DFT results

At the DFT-PBE level, Ba2CoNbO6 (space group P4/mmm) shows a net spin moment of 0.3 μ_B/atom. According to DFT-r2SCAN, Fe4O3F5 (space group Amm2) (-2.25% uniaxial strain along [010]) has a net spin moment of 0.1 μ_B/atom.